Computed values

We ran r2SCAN+rVV10 on Sr5P8 (No. 12) and found that its P 3p orbital occupancy per atom is 4.1 and its phosphorus 3p band centre (filled states only, valence band top at zero) is -2.18 eV.
We ran r2SCAN meta-GGA on BaNiSn (No. 62) and found that its Sn 5p orbital occupancy per atom is 3.6 and its Sn 5p-band center vs. EF (occupied states) is -2.10 eV.